When orthorhombic TaTiWMo in Pmmn, No. 59 (+1.5% [100] uniaxial strain) is calculated with EAM (force field), the ΔE vs. the undeformed cell is 2.295 meV per atom and the uniaxial normal stress (compression negative) is 2.902 GPa. We ran PBEsol on monoclinic Ba₂LaNbO₆ in C2/m, No. 12 (under biaxial strain of -2% in the (001) plane) and found that its ΔE vs. the undeformed cell is 7.407 meV per atom and its average in-plane normal stress (+ tensile, − compressive) is -3.625 GPa.